Computed values

compound	case	functional	remark	normal stress σ at a strain of 6% [GPa]	normal stress σ at a strain of 9% [GPa]	normal stress σ at a strain of 12% [GPa]	normal stress σ at a strain of 13.5% [GPa]	normal stress σ at a strain of 14.25% [GPa]	normal stress σ at a strain of 15% [GPa]
Σ9 (221)[1-10] symmetric tilt GB in fcc Cu with substitutional Pb	0.39 nm² of GB area per Pb atom, stretched perpendicular to the GB plane at 0 K, in-plane lattice parameters fixed, bicrystal of 80 sites, 5.1 Å minimum width, GBs 12 Å apart, strain measured from the undoped bicrystal length, tension taken as positive	r2SCAN	a rearranged structure's, as it has already given way in part	3.9	7.7	10.7	11.0	11.6	9.8